First-principles data

| formula | space group | case | theory | remark | result |
|---|---|---|---|---|---|
| As on Si's site near the interface of SiO2 on Si0.75Ge0.25(001) strained to Si | - | at a depth of 1.2 Å in amorphous SiO₂ from interface 1, 4-fold coordinated by O | r²SCAN | one site in one model; includes a wider rearrangement of the stack; the defect moves or rebonds away from this site; the same calculation in HSE06 missed its lab check | spacing of the (q/q−1) and (q+1/q) charge transition levels, U_eff = ε(q/q−1) − ε(q+1/q), at q = 0 0.12 eV |
| α-cristobalite SiO2(101) with 4.9 single silanols per nm² | - | band of the torsion of OH bonded to Si (one mode per cell) at the reacting site after the step O-SiMe3* + Sn(NMe2)4 → O-Sn(NMe2)3* + SiMe3(NMe2) (earlier: SiMe3(NMe2) binds at O-H and loses NMe2 as HNMe2), 1.6 nm² cell | rev-vdW-DF2 | not checked against measurements; the product may have lower forms | IIR per cell (E ⊥ surface) 41 km/mol |
| bare Cu(111) surface | - | C atom (bonded to H and 2 C; one of 5 alike) of intact adsorbed SiPh(OMe)3, coverage = 0.67/nm2 | r2SCAN ΔSCF on r2SCAN+rVV10 geometries | not checked against measurements | core-level C 1s binding-energy shift (relative to C bonded to H and 2 C in gaseous SiPh(OMe)3, a mean over 5 such atoms, after adding the adsorbate-free surface's work function) -0.94 eV; initial-state part of the C 1s shift (relative to C bonded to H and 2 C in gaseous SiPh(OMe)3, a mean over 5 such atoms, after adding the adsorbate-free surface's work function) 1.88 eV; final-state (screening) part of the C 1s shift (relative to C bonded to H and 2 C in gaseous SiPh(OMe)3, a mean over 5 such atoms, after adding the adsorbate-free surface's work function) -2.82 eV |
| antiparallel bilayer of GaSe-type AlS in AbbA CbbC stacking | - | stacking notation starts at the bottom, capitals mark anions | DFT-LDA | not checked against measurements | vacuum-aligned VBM (upper-side vacuum) -6.181 eV; EC − E_vac,top -4.422 eV |
| S-covered Ru(10-10) at a coverage of 13.1 S atoms/nm², starting from the clean surface | - | 0.92 nm^2 surface supercell | r2SCAN+rVV10 | a rebuilt layer, which a real surface needn't reach; r2SCAN+rVV10's magnetism here may be an artefact | initial mean Bader charge of surface Ru later bonded to 2 added S -0.03 e; mean net atomic charge (Bader) after modification, surface Ru with 2 added S neighbors 0.22 e; dbb(Ru–Ru), mean over intact back bonds, before modification, surface Ru bonded to 2 added S 2.640 Å; dbb(Ru–Ru), mean over intact back bonds, after modification, surface Ru bonded to 2 added S 2.673 Å |
| rhodium aluminide | Pm-3m, cubic | vacancy-assisted bismuth migration, substitutional on the Al site, paired with an Al vacancy, chemical potentials limited by the elemental phases or spontaneous vacancy formation, competing compounds neglected | optB86b-vdW on r2SCAN geometries | the same calculation in r2SCAN missed its lab check; an upper bound; diffusion in real samples may be far faster | diffusion activation energy at the equilibrium vacancy concentration under Rh-rich conditions 1.27 eV; diffusion activation energy at the equilibrium vacancy concentration under Al-rich conditions 3.00 eV |
| a-Ga-Zn-O (cation ratio Ga:Zn = 2:1) | - | Ga atom (bonded to 5 O; 3.54 Å from the defect) at interstitial H (charge -1; as H on metal; nearest metals Zn at 1.7 Å, Ga at 1.7 Å, Ga at 2.8 Å, Ga at 3.0 Å and Ga at 3.4 Å) | HSE06 on r2SCAN geometries | such values missed their lab check; a learned potential made the glass; usually not the lowest form at this charge | ⁷¹Ga quadrupolar coupling constant C_Q -20.9 MHz |
| 4H-carborundum | - | rhodium replacing silicon, 4H polytype, charge 0, spin 1/2, on the hexagonal site of Si, about Cs symmetry, nucleus: C with 4 Si at 1.88 to 1.89 Å, 4.77 Å from the atom with the most spin, mean of 2 alike | r2SCAN on HSE06 geometries | - | spin density integrated over the atom's Voronoi cell 0.015 electrons |
| bare α-Al2O3(0001) | - | Cl atom (bonded to W; Cl-W 2.27 Å) of intact adsorbed WOCl4, coverage 0.73 per nm² | r2SCAN ΔSCF on r2SCAN+rVV10 geometries | not checked against measurements; partly dissociated, with a bond stretched by over 18%; at best metastable, as a reacted form is lower; a bond of the surface opens | initial-state component of the Cl 2p3/2 binding energy shift with respect to Cl bound to W in gaseous WOCl₄ -0.15 eV |
| initial complex of MoH(O)₂Br with AlH₃ on the gas-phase ligand-exchange pathway to MoH₂(O)₂ + AlH₂Br | - | singlet spin state | ωB97X-D3(BJ) | - | aluminum–bromine distance for the bond that the reaction forms 3.97 Å; Mayer bond order of the Al–Br bond formed in the reaction 0.00 |
| SiO₂/strained-Si₀.₅Ge₀.₅(001) (in-plane lattice constant of Si) | - | O atom (bonded to 1 Si at 1.53 Å; 0.0 Å from the defect's centre; 5.5 Å into the amorphous SiO2 from the interface) at an O dangling bond (backed by one Si) (charge -1; 5.5 Å into the amorphous SiO2 from the interface) in a stack | HSE06 ΔSCF | atoms' shifts narrowly missed their lab check; one small model of the interface; the alloy is an ordered stand-in | O 1s BE shift (reference: mean peak position inside the amorphous SiO₂, defect absent) -5.42 eV |
| ZnF₂ surface with (110) orientation | - | reaction Zn* + 2 F* + Hdmae(g) → Zn vacancy + ZnF(dmae)(g) + HF(g) (dmae = 2-dimethylaminoethoxide) at a top Zn atom (originally bonded to 5 F), 1.65 nm^2 surface supercell | rev-vdW-DF2//r2SCAN+rVV10 | r2SCAN+rVV10 missed its lab check on which materials etch | energy change of the overall reaction per etched atom 2.83 eV |
| a-Ga-Zn-O (cation ratio Ga:Zn = 1:1) | - | Ga atom (bonded to 4 O; 3.97 Å from the defect) at an O vacancy holding one H (charge +1; as H on metal; the missing O was bonded to 2 Ga and 1 Zn; nearest metals Zn at 1.9 Å, Ga at 2.0 Å, Ga at 3.1 Å, Zn at 3.3 Å and Zn at 3.5 Å) | r²SCAN | not checked against measurements; a learned potential made the glass; without the cell's charged background, about 0.2 eV higher per unit of positive charge; with the core hole its sign may differ | ΔEB(Ga 1s, initial state) with respect to the pristine-film Ga average -0.36 eV; initial-state Ga 1s core-level shift (CLS) from the same atom's binding energy in the pristine structure 0.14 eV |
| a-In-Zn-O (cation ratio In:Zn = 1:3) | - | O atom (bonded to 3 In and 1 Zn; 3.48 Å from the defect) at interstitial H (charge +1; as a hydroxyl; nearest metals Zn at 2.4 Å, Zn at 2.5 Å, In at 2.6 Å, In at 2.9 Å and Zn at 2.9 Å) | r²SCAN | such values missed their lab check; a learned potential made the glass; includes a lasting rearrangement of the glass | C_Q (e²qQ/h) of ¹⁷O 2.40 MHz; quadrupole asymmetry parameter η 0.66 |
| beta-gallia | C2/m, monoclinic | iridium replacing gallium, charge +1, spin 1/2, on the Ga site with 6 O at a mean 2.00 Å, about Cs symmetry, nucleus: O with 2 Ga at 1.88 Å and 1 Ir at 1.95 Å, 1.95 Å from the atom with the most spin | HSE | - | ¹⁷O principal hyperfine coupling constant (smallest in magnitude) 6.73 MHz; ¹⁷O principal hyperfine coupling constant (middle by magnitude) 7.56 MHz; principal component of A(¹⁷O) with the largest absolute value -59.1 MHz; A_iso^core(¹⁷O) 18.0 MHz |
| overlayer of NO on Al-terminated NiAl(100) | - | cell cross-section 1.0 nm^2 | rev-vdW-DF2 | not checked against measurements; at best metastable in rev-vdW-DF2; lies above a mixture of thinner and denser layers in rev-vdW-DF2 | adsorption energy per adsorbate averaged over the adlayer, 10.0 per square nanometre, negative if bound -3.40 eV |
| H-terminated Ge(111) (one H per surface Ge atom) | - | etch step (*Ge)SiH2Cl + HCl(g) → *GeH + SiH2Cl2(g) (HCl breaking the last Si-Ge back bond), supercell cross-section 1.25 nm² | r2SCAN+rVV10 | its k-points omit Γ, so the gap may be too wide | energy of the highest occupied state of the initial slab, referenced to vacuum -4.82 eV; position of the slab's lowest empty level prior to reaction, with the vacuum level set to zero -3.33 eV; vacuum-aligned highest occupied level of the product slab, free of gaseous products -4.69 eV |
| a-In–Ga–Zn–O with cation ratio In:Ga:Zn = 1:1:2 | - | Ga atom (bonded to 4 O; 3.84 Å from the defect) at interstitial H (charge -1; as a hydroxyl; nearest metals Zn at 2.4 Å, Zn at 2.5 Å, Zn at 2.5 Å, Ga at 2.5 Å and Zn at 2.9 Å) | r²SCAN | not checked against measurements; a learned potential made the glass; it may ionize in a larger cell; metals trap two of the electrons, and in HSE06 such forms are almost never as stable as charge +1; without the cell's charged background, about 0.2 eV higher per unit of positive charge; with the core hole its sign may differ | ΔEB(Ga 1s, initial state) with respect to the pristine-film Ga average -0.37 eV; initial-state Ga 1s core-level shift (CLS) from the same atom's binding energy in the pristine structure 0.03 eV |
| an extra Ag atom in amorphous Al3O3N | - | charge 0, mean over cells | r²SCAN | a learned potential made the glass | Bader charge of Ag at the transition state of migration -0.01 e; total magnetisation at the diffusion saddle point 1 μ_B; distance from Ag to its nearest atom at the transition state of migration 2.21 Å; host strain energy at the saddle point of the hop 2.72 eV |
| 3C-SiC (F-43m) with O on 3.12% of the C sites (1.5×10²¹ cm⁻³) | - | periodic array of neutral dopants, at the undoped r2SCAN lattice, site symmetry 3m, no spin-orbit coupling | HSE06 on r2SCAN geometries | this method missed its lab check; another form is close in energy, and other methods may prefer it | calculated ΔEg (undoped host, same electron density, jellium background) -0.103 eV; optical mass m_opt with the donors replaced by host atoms and jellium at the same free-electron count 0.393 m_0; unscreened ħω_p (undoped host, same electron count, jellium background) 3.25 eV |
| Si₀.₅Ge₀.₅(100)-2×1 with one Cl saturating the dangling bond of each dimer atom | - | etch step (*Ge)2SiCl2 + Cl2(g) → (*Ge)SiCl3 + *GeCl (Cl2 breaking the Si-Ge back bond; once the site has reacted with 1 Cl2), 1.22 nm² slab cell, reaction at the Si with starting bonds of 2.03 and 2.09 Å to Cl and 2.37 and 2.43 Å to Ge, of which the 2.43 Å one is cleaved | rev-vdW-DF2//r2SCAN+rVV10 | not checked against measurements; includes the strain of a crowded layer; one random arrangement of the alloy | adsorption energy ΔE_ads of the unreacted species (more negative = more strongly bound) -0.24 eV; E(product) − E(separated reactants) -2.09 eV; ΔE_rxn (separated reactants → product, best site found) -2.44 eV |
| SiO2 on the polar faces of 4H-SiC | - | C atom (bonded to 3 Si at 1.78 to 1.79 Å; 1.9 Å from the defect's centre; 6.4 Å into the 4H-SiC from the interface at the Si face (0001) of 4H-SiC) at a Si vacancy (charge -2; 5.8 Å into the 4H-SiC from the interface at the Si face (0001) of 4H-SiC) in a stack | r2SCAN ΔSCF on HSE06 geometries | atoms' shifts narrowly missed their lab check; one small model of the interface | C 1s binding energy shift with respect to the same atom without the defect -2.61 eV |
| amorphous In-Zn oxide (In:Zn = 5:1) | - | O atom (bonded to 4 In; 1.98 Å from the defect) at an O vacancy holding one H (charge -1; as H on metal; the missing O was bonded to 3 In; nearest metals In at 1.7 Å, In at 2.0 Å, In at 2.3 Å, In at 2.9 Å and Zn at 3.4 Å) | HSE06 on r2SCAN geometries | such values missed their lab check; a learned potential made the glass; the structure isn't a minimum in HSE06; it may ionize in a larger cell; metals trap two of the electrons, and in HSE06 such forms are almost never as stable as charge +1 | C_Q (e²qQ/h) of ¹⁷O -2.03 MHz |
| magnesium monoxide | - | antimony replacing magnesium, q = +1 | HSE06 (partly with r2SCAN force constants) + T-matrix | not checked against measurements; the defect's scattering is probably a little low; a charged defect's resonance can depend on the cell's size | lowest-lying phonon scattering resonance frequency, phase-shift derived, sharp or broad 4.2 THz |